When Co on Ge's site in diamond-cubic Ge in Fd-3m (at the measured lattice, charge -1, spin 1, about C3v symmetry, nucleus: Ge with 4 Ge at 2.44 to 2.45 Å, 6.18 Å from the atom with the most spin, mean of 6 alike) is calculated with r²SCAN on HSE06 geometries (remark: sensitive to the k-mesh; the isotropic part lacks core polarization), the isotropic ⁷³Ge hyperfine coupling a is -5.59 MHz and the axial ⁷³Ge hyperfine coupling b (A∥ = a + 2b) is -0.33 MHz.
We ran r²SCAN on HSE06 geometries on the Fe_Ge defect in tetragonal GeO2 (charge 0, spin 1, about D2h symmetry, nucleus: Ge with 6 O at 1.87 to 1.91 Å, 2.86 Å from the atom with the most spin, mean of 2 alike) (remark: the isotropic part lacks core polarization) and found that its isotropic ⁷³Ge hyperfine coupling a is 3.71 MHz and its axial ⁷³Ge hyperfine coupling b (A∥ = a + 2b) is -0.10 MHz.